First-principles data

According to r²SCAN, an O atom (bonded to 1 In, 2 Ga and 1 Zn; to 1 In, 1 Ga and 1 Zn without the defect; 3.55 Å from the defect) at an O vacancy (charge 0; the missing O was bonded to 1 In, 1 Ga and 2 Zn; nearest metals Zn at 1.4 Å, Zn at 1.7 Å, In at 2.3 Å, Ga at 2.7 Å and Ga at 3.1 Å) in amorphous InGaZnO4 quenched at 3 K/ps (remark: not checked against measurements; a learned potential made the glass; includes a lasting rearrangement of the glass; with the core hole its sign may differ) has an initial-state chemical shift of the O 1s binding energy from its mean in the defect-free film of 0.45 eV and an initial-state ΔBE(O 1s) vs. the same atom without the defect of 0.18 eV.